Mg9Si5 (P63/m) was studied in HSE03, where its N(E) within ~0.4 eV of EF equals 0.061 states/eV per atom.

Si6CSn2Ge3 (C2) was studied in r²SCAN, where its mass per unit volume equals 4.260 g/cc, its ⟨dNN⟩ equals 2.227 Å, its cell length a equals 12.14 Å, its b-axis length equals 5.497 Å, its lattice constant c equals 7.793 Å and its conventional unit cell angle β equals 107.7 °.

Ni3RuSi8 (Fmmm) was studied in LDA, where its N(E) within ~0.4 eV of EF equals 0.231 states/eV per atom.

Within GGA-PBEsol, P at the Ge position in Si2GeSn (P-3m1) (on 1 of 8 sublattice sites) is found to have a ΔE_sub of 0.41 eV.

Within r²SCAN, neutral antisite Cu on the Ni sublattice in CuNi4Ti (F-43m) (24 atoms/cell) is found to have an average nearest-neighbor outward relaxation at the defect site of 0.011 Å and a largest displacement of a host atom of 0.035 Å.

the Nb2ZrCN2(10-10) surface (P-3m1) (10.9 Å slab) was studied in GGA-PBEsol, where its surface energy per unit area equals 2.65 J/m^2.

the Zr2S3(010) surface (C2/m) (10.7 Å slab) was studied in GGA-PBEsol, where its work function φ equals 4.19 eV.

A neutral missing P atom (site 5 of 5) in Ga6InP5As2 (R3m) (supercell size: 42 atoms, reference: pure elements) was studied in r²SCAN, where its formation energy equals 3.96 eV.

Within r²SCAN, a neutral missing Si atom in Cu6ScSi2 (P4/mmm) (36 atoms/cell) is found to have a N(E) within ~0.4 eV of EF of 0.353 states/eV per atom.

A (110)-oriented film of MgF2 (film thickness ~10 Å) was studied in TASK, where its E_vac − E_VBM equals 9.18 eV.

A neutral missing In atom (next to 3 In and 6 Ni) in Sn3In3Ni5Rh (Pmm2) (supercell size: 24 atoms, reference: pure elements) was studied in r²SCAN, where its formation energy equals 1.92 eV.

Within MACE-MPA-0 (machine-learned potential), La at the Ba position in BaSi2 (R-3m) (on 1 of 8 sublattice sites) is found to have a ΔE_sub of -0.41 eV.

Within HISS, BeMg7C16 (Cm) (near configuration) (remark: doubtful: it includes the strain energy of another functional's geometry) is found to have a pair interaction energy (negative = attractive) of -0.502 eV.

the Ga4P3Sb(100) surface (I-42m) (11.2 Å slab) was studied in r²SCAN (remark: doubtful: it includes the strain energy of another functional's geometry), where its surface energy per unit area equals 1.33 J/m^2.

Within MACE-MPA-0 (machine-learned potential), the FeAgCs2Cl6(110) surface (Fm-3m) (10.7 Å slab) (remark: not the ground state) is found to have a surface energy per unit area of 0.14 J/m^2.

Within HSE, the (100) surface of Ti2Ta5 (I4/mmm) (6.5 Å film) is found to have a N(E) within ~0.2 eV of EF of 0.774 states/eV per atom.